According to DFT-PBEsol, CsBe4P3 in P4/mmm has an average electron effective mass of 0.35 m_e.

According to optB86b-vdW, SrTiNiAs2 in I-4m2 has a calculated VBM–CBM gap of 0.00 eV.